Simulation summary

Task: estimate the G0W0+BSE result for SrH2CaO2BrCl in Cm (constrained to the SrH2PbO2BrCl lattice).
Answer: binding energy E_bind of the lowest momentum-direct exciton 0.667 eV, first bright exciton energy EX 6.039 eV and 589 nm refractive index with excitonic contributions included 1.768